Simulation summary

aluminum nitride in F-43m by LDA → Voigt–Reuss–Hill shear modulus 123.8 GPa, VRH Young's modulus 310.7 GPa, C11 300.5 GPa, C12 166.7 GPa, C44 186.7 GPa; vs experimental value: AlN (P63mc): shear modulus 126 GPa (ceramic, hot-pressed), Young's modulus 320 GPa (ceramic, hot isostatically pressed)
TaVO4 in Cmmm by rSCAN (remark: not the ground state) → calculated Eg 0.00 eV
Al2NbRu3 in P4/mmm by MACE-MPA-0 (machine-learned potential) → Voigt–Reuss–Hill shear modulus 117.1 GPa, VRH Young's modulus 297.4 GPa, C11 388.7 GPa, C12 133.8 GPa, C13 126.6 GPa, C33 389.9 GPa
aluminum sulfide in P6_1, pressure: 2 GPa by PBE0@PBE → calculated Eg 4.67 eV; vs experimental value: Al2S3 (P61) at ambient pressure: band gap 4.1 eV